DFT results

## ZrPdSe₂S₂ (#164)
r2SCAN+rVV10 results
magnetic moment per atom: 0.00 Bohr magnetons per atom

## IrOsPrB₂ (#43)
r²SCAN results
remark: 4f moments left out
magnetic moment per atom: 0.00 Bohr magnetons per atom

## PtNa₂K₂H₆ (#166)
r²SCAN results
magnetic moment per atom: 0.00 Bohr magnetons per atom

## TaCsS₃ (#36)
r2SCAN+rVV10 results
magnetic moment per atom: 0.00 Bohr magnetons per atom

## HfLi₂Rb₂Se₄ (#21)
r²SCAN results
magnetic moment per atom: 0.00 Bohr magnetons per atom

## BaNaP (#189)
HSE06 results
magnetic moment per atom: 0.00 Bohr magnetons per atom

## YAgSe2 (P-421m)
r²SCAN results
magnetic moment per atom: 0.00 Bohr magnetons per atom

## LaPbNaCl₆ (#174)
r2SCAN+rVV10 results
magnetic moment per atom: 0.00 Bohr magnetons per atom

## ordered Hf₀.₅Ti₀.₅Nb (#225)
r²SCAN results
magnetic moment per atom: 0.29 Bohr magnetons per atom

## ScSbO₄ (#109)
r²SCAN results
magnetic moment per atom: 0.00 Bohr magnetons per atom

## Tl₄Sn₂SiO₁₁P₂ (#4)
r2SCAN+rVV10 results
magnetic moment per atom: 0.00 Bohr magnetons per atom

## BaK₄P₂Se (#140)
r²SCAN results
magnetic moment per atom: 0.00 Bohr magnetons per atom

## Ti₂LiNa₃O₆ (#151)
HSE06 results
magnetic moment per atom: 0.00 Bohr magnetons per atom

## NiTa₄Si (#97)
LDA results
magnetic moment per atom: 0.00 Bohr magnetons per atom

## TaSnO₃F (#33)
r²SCAN results
magnetic moment per atom: 0.00 Bohr magnetons per atom

## CsKNb2O6 (R3m)
r²SCAN results
magnetic moment per atom: 0.00 Bohr magnetons per atom

## PtLu (#63)
PBEsol results
magnetic moment per atom: 0.00 Bohr magnetons per atom

## RhCoCu₂O₄ (#12)
PBEsol results
magnetic moment per atom: 0.00 Bohr magnetons per atom

## LaPd3B2 (P6/mmm)
r²SCAN results
remark: the magnetic order is undecided
magnetic moment per atom: 0.06 Bohr magnetons per atom

## In₂S₃ (#60)
r2SCAN+rVV10 results
magnetic moment per atom: 0.00 Bohr magnetons per atom

## Cs2AsP2 (Fmmm)
r²SCAN results
magnetic moment per atom: 0.00 Bohr magnetons per atom

## CuK₂RbSi₄ (#40)
r²SCAN results
magnetic moment per atom: 0.00 Bohr magnetons per atom

## BiNa₂K (#225)
r2SCAN+rVV10 results
magnetic moment per atom: 0.00 Bohr magnetons per atom

## Au₃CaNa₂ (#164)
r²SCAN results
magnetic moment per atom: 0.00 Bohr magnetons per atom